## a 6-atom In cluster on hydroxylated α-Al2O3(0001), with 15.3 bridging OH per nm², lowest form found, unreacted with the surface
PBEsol results
remark: the same calculation in r2SCAN+rVV10 missed its lab check
binding energy per atom against isolated adatoms (positive if bound): 1.03 eV
energy to detach one atom as an isolated adatom: 1.69 eV
binding energy per atom against free atoms (positive if bound): 1.90 eV
energy to split into adsorbed clusters of 4 and 2 atoms: 2.12 eV
energy to split into adsorbed clusters of 3 and 3 atoms: 2.64 eV

## Au_4 cluster on low-cristobalite SiO2(101) with 4.9 single silanol groups per square nanometre, lowest-energy structure found, unreacted with the surface
HSE06+D3(BJ)//r2SCAN+rVV10 results
remark: the same calculation in r2SCAN+rVV10 missed its lab check; may include a change of the surface itself
binding energy per atom against isolated adatoms (positive if bound): 1.55 eV
binding energy per atom against free atoms (positive if bound): 1.89 eV
energy to split into adsorbed clusters of 2 and 2 atoms: 0.86 eV

## Pd3/H-Si(111), with one H on every top Si atom, lowest energy found, reactions with the surface allowed
PBEsol results
remark: the same calculation in r2SCAN+rVV10 missed its lab check; it reacts with the surface, and a lower structure may well be missing
binding energy per atom against isolated adatoms (positive if bound): 0.15 eV
energy per atom relative to the bulk metal: 0.43 eV
binding energy per atom against free atoms (positive if bound): 4.01 eV

## adsorbed platinum cluster of 3 atoms on the clean Ta-terminated θ-TaN(0001) surface, lowest-energy structure found, unreacted with the surface
RPBE results
remark: the same calculation in r2SCAN+rVV10 missed its lab check
binding energy per atom against isolated adatoms (positive if bound): -0.11 eV
energy to detach one atom as an isolated adatom: -0.09 eV
energy per atom relative to the bulk metal: -1.56 eV
binding energy per atom against free atoms (positive if bound): 6.38 eV